Formula & System & Functional & Remark & Segregation energy from the ninth to the fourth atomic layer (under a dimer row), negative if favourable [eV] \\
\hline
clean strained Si(001)-(2×1), ε$_{∥}$ = +3.0% & neutral Bi atom on Si's site, A = 2.51 nm² per surface cell & r²SCAN+rVV10 & this method missed its lab check; a bare dimer is flat rather than buckled in some state; includes a rearrangement of the surface; on this stretched face a flat dimer may be lower; the reference has a trapped carrier, so it depends on that one's depth & -0.62 \\